Simulation summary

* ordered Si0.5Ge0.5 [Pmma], (001) plane strained biaxially by -0.5%: PBEsol speed of sound (longitudinal, polycrystalline) 6.337 km/s, aggregate shear-wave velocity V_S 3.783 km/s, Debye temperature (elastic) 450.7 K
* AuCu3-type YIn3 [Pm-3m], on the lattice of YSn3: PET-MAD-S 1.6 (machine-learned potential) speed of sound (longitudinal, polycrystalline) 3.258 km/s, aggregate shear-wave velocity V_S 1.779 km/s, Debye temperature (elastic) 199.5 K
* ordered YCd0.5Hg0.5 [P4/mmm]: PBEsol speed of sound (longitudinal, polycrystalline) 3.599 km/s, aggregate shear-wave velocity V_S 1.844 km/s, Debye temperature (elastic) 210.8 K
* IrPd [P4/mmm]: PBEsol speed of sound (longitudinal, polycrystalline) 5.206 km/s, aggregate shear-wave velocity V_S 2.767 km/s, Debye temperature (elastic) 379.8 K